Simulation summary

When a neutral missing Zn atom in tetragonal zinc nickel selenide ZnNi2Se4 (I4_1/amd, no. 141) (relative to the pure elements, supercell of 28 atoms) is calculated with GGA-PBEsol, the formation energy is 0.99 eV.

When a neutral Mg vacancy (next to 4 Mg and 12 Zn) in Mg3Zn8Ga (Cm) (36-atom cell, from the pure elements) is calculated with r²SCAN, the formation energy is 0.92 eV.

When a neutral missing W atom (site 1 of 7) in orthorhombic Ta3W13 intermetallic (Amm2, no. 38) (32-atom simulation cell, Ta-rich chemical potentials) is calculated with HSE (remark: doubtful: it includes the strain energy of another functional's geometry), the formation energy is 4.55 eV.

We ran SevenNet-l3i5 (machine-learned potential) on a neutral missing Cd atom (site 3 of 4) in orthorhombic Cd4Mg2SeTe5 (Pmm2, no. 25) (relative to the pure elements, supercell of 24 atoms) and found that its formation energy is 1.99 eV.

We ran optPBE-vdW on a neutral missing Cu atom (next to 8 Cu and 2 Si) in triclinic calcium copper silicide CaCu11Si (P-1, no. 2) (relative to the pure elements, supercell of 26 atoms) (remark: doubtful: it includes the strain energy of another functional's geometry) and found that its formation energy is 0.52 eV.

When a neutral missing Ga atom (site 1 of 3) in triclinic ordered Ga0.75Al0.25As0.25Sb0.75 (P1, no. 1) (relative to the pure elements, supercell of 32 atoms) is calculated with DFT-LDA (remark: doubtful: it includes the strain energy of another functional's geometry), the formation energy is 2.65 eV.

When the neutral N interstitial in monoclinic SrCu3 intermetallic (C2/m, no. 12) (36-atom simulation cell, Sr-rich chemical potentials) is calculated with BEEF-vdW (remark: doubtful: it includes the strain energy of another functional's geometry), the formation energy is 0.47 eV.

We ran MS-B86bl on a neutral Cu vacancy in NaCu2H2Se2O10 (C2/m) (34-atom cell, from the pure elements) (remark: doubtful: it includes the strain energy of another functional's geometry) and found that its formation energy is 3.81 eV.

We ran PET-OMat-S (machine-learned potential) on a neutral missing Ti atom in monoclinic ordered MgZr0.5Ti0.5N2 (P2/m, no. 10) (relative to the pure elements, supercell of 48 atoms) and found that its formation energy is 9.86 eV.

When a neutral Pt vacancy (next to 11 Pt and 1 Te) in Pt8Te (I4/mmm) (27-atom cell, Pt-rich) is calculated with DFT-LDA (remark: doubtful: it includes the strain energy of another functional's geometry), the formation energy is 1.08 eV.

We ran r²SCAN+D3(BJ)-ATM on a neutral missing Tl atom in rhombohedral sodium lithium thallium chloride Na2LiTlCl6 (R3, no. 146) (relative to the pure elements, supercell of 40 atoms) (remark: doubtful: it includes the strain energy of another functional's geometry) and found that its formation energy is 5.87 eV.

We ran SevenNet-0 (machine-learned potential) on the neutral Li interstitial in monoclinic cesium protactinium fluoride Cs2PaF7 (C2/c, no. 15) (relative to the pure elements, supercell of 40 atoms) and found that its formation energy is -1.37 eV.

When neutral antisite Al on the Sb sublattice in orthorhombic ordered Ga0.75Al0.25P0.75Sb0.25 (Pmm2, no. 25) (relative to the pure elements, supercell of 32 atoms) is calculated with r²SCAN (remark: doubtful), the formation energy is 1.24 eV.

When a neutral Zn-on-Te antisite in ZnTe (P-3m1) (36-atom cell, Zn-rich) is calculated with r²SCAN+D3(BJ), the formation energy is 2.64 eV.

We ran DFT-LDA on a neutral missing Se atom (next to 6 Ca) in tetragonal calcium lanthanum selenide Ca4LaSe5 (I4/mmm, no. 139) (relative to the pure elements, supercell of 30 atoms) (remark: doubtful: it includes the strain energy of another functional's geometry) and found that its formation energy is 4.78 eV.

We ran HSE on neutral antisite Al on the Au sublattice in tetragonal Y3Au2Al intermetallic (P4/mmm, no. 123) (relative to the pure elements, supercell of 24 atoms) (remark: doubtful: it includes the strain energy of another functional's geometry) and found that its formation energy is 0.93 eV.

When neutral antisite Mo on the W sublattice in tetragonal ordered W0.125Mo0.875 (P4/mmm, no. 123) (32-atom simulation cell, W-rich chemical potentials) is calculated with r²SCAN+SOC, the formation energy is 0.00 eV.

When a neutral missing Pd atom in cubic BaCa3Pd intermetallic (Pm-3m, no. 221) (relative to the pure elements, supercell of 40 atoms) is calculated with HSE (remark: doubtful: it includes the strain energy of another functional's geometry), the formation energy is 1.64 eV.

When a neutral missing Zn atom (site 2 of 3) in trigonal ordered Mg0.375Cd0.25Zn0.375O (P3m1, no. 156) (relative to the pure elements, supercell of 48 atoms) is calculated with MACE-MPA-0 (machine-learned potential), the formation energy is 4.59 eV.

When a neutral Ru vacancy in SrRuFeGe2 (I-4m2) (25-atom cell, from the pure elements) is calculated with r²SCAN+rVV10 (remark: doubtful: it includes the strain energy of another functional's geometry), the formation energy is 1.32 eV.

When neutral antisite Ga on the Ca sublattice in tetragonal CaPtPdGa2 intermetallic (P4/nmm, no. 129) (relative to the pure elements, supercell of 30 atoms) is calculated with HSE (remark: doubtful: it includes the strain energy of another functional's geometry), the formation energy is 2.22 eV.

When the neutral He interstitial in monoclinic titanium tantalum nitride Ti5TaN6 (C2/m, no. 12) (relative to the pure elements, supercell of 36 atoms) is calculated with BEEF-vdW (remark: doubtful: it includes the strain energy of another functional's geometry), the formation energy is 5.25 eV.

We ran GGA-PBEsol on a neutral missing B atom in hP16-WB3 (P6_3/mmc, no. 194) (48-atom simulation cell, B-rich chemical potentials) and found that its formation energy is 2.40 eV.

We ran PET-OMat-S+D3(BJ) (machine-learned potential) on neutral antisite Sb on the In sublattice (site 2 of 3) in triclinic indium aluminum antimonide In5Al2Sb7 (P1, no. 1) (relative to the pure elements, supercell of 42 atoms) and found that its formation energy is 1.29 eV.